Simulation summary

Formula & Space group & System & Method & Remark & Result \\
\hline
Ga$_7$BN$_8$ & Cm & nitrogen interstitial & r2SCAN with HSE06 band edges & further charges may be stable & number of unpaired spins in charge state +3 0.00; number of unpaired spins in charge state +2 1; number of unpaired spins in charge state +1 0.00; number of unpaired spins in charge state 0 1; number of unpaired spins in charge state -1 0.00; number of unpaired spins in charge state -3 0.00 \\
C3H6KO7P & P212121 & (001) surface, ending in H over half a plane of H, O (out of CO), H, C (out of CO), half a plane of H and CP, from the bulk band edges & DFT-HSE06 & - & EA 0.21 eV \\